When WVSi4 in P4/mmm is calculated with DFT (PBEsol), the C33 is 493.4 GPa, the C44 is 217.7 GPa, the free-carrier plasma energy averaged over all directions is 3.546 eV, the basal-plane Drude plasma energy ħω_p is 3.937 eV, the ω_p ∥ c is 2.593 eV and the direction-averaged resistivity scaling figure of merit (ρ_0λ) is 18.80 10⁻¹⁶ Ω m².
When InTi2C MAX phase is calculated with DFT (PBEsol), the V/N is 14.7 Å3/atom.